DFT results

[HSE06] W2Zr (Fd-3m), XPS Zr 3d5/2 signal: core-electron binding energy (CEBE) measured from the Fermi level = 177.83 eV
[r2SCAN] In4Sb3As (P-43m), Sb 3d core level, reference: antimony, in space group 166: core-electron binding energy (CEBE) measured from the Fermi level = 527.35 eV, binding energy shift ΔEB = -0.85 eV, core-level shift excluding final-state screening = -1.01 eV, final-state contribution to the core-level shift = 0.17 eV
[r2SCAN] laitakarite (Bi4Se3), XPS Bi 4f signal, reference: bismuth, in space group 166: core-electron binding energy (CEBE) measured from the Fermi level = 157.36 eV, binding energy shift ΔEB = 0.36 eV, core-level shift excluding final-state screening = 0.38 eV, final-state contribution to the core-level shift = -0.02 eV
[r2SCAN] Pd2CaP2 (I4/mmm), XPS Pd 3d signal, reference: palladium, in space group 225: core-electron binding energy (CEBE) measured from the Fermi level = 336.56 eV, binding energy shift ΔEB = 1.48 eV, core-level shift excluding final-state screening = 0.87 eV, final-state contribution to the core-level shift = 0.61 eV